Computed values

crystal  system  method  remark  result
amorphous In-Ga-O with In:Ga = 1:2  hydroxyl's H at interstitial H (charge -1; with two electrons trapped on metals)  r²SCAN  such values missed their lab check, which had only other elements; a learned potential made the glass; some sites may ionize in a larger cell; some sites aren't minima in HSE06; most sites include a lasting rearrangement of the glass; most sites are probably less stable than at charge +1  magnitude of the ²H NQCC C_Q, 4-site average for O–H groups bound through O to 2 In and 1 Ga 0.229 MHz; magnitude of the ²H NQCC C_Q, 11-site average for O–H groups bound through O to 1 In and 1 Ga 0.249 MHz; magnitude of the ²H NQCC C_Q, 7-site average for O–H groups bound through O to 1 In and 2 Ga 0.220 MHz
a-InGaZnO4 (low density, 5.24 g/cc)  H on metal at an O vacancy holding one H (charge -1; with two electrons trapped on metals)  LAK on r2SCAN geometries  such values missed their lab check, which had only other elements; a learned potential made the glass; some sites may ionize in a larger cell; some sites include a lasting rearrangement of the glass; most sites are probably less stable than at charge +1  mean abs(C_Q) of ²H over 7 sites coordinated by 1 In and 1 Zn 0.062 MHz; average of abs(C_Q) for hydrogen-2 over the 3 sites where it is bound to 2 Zn 0.070 MHz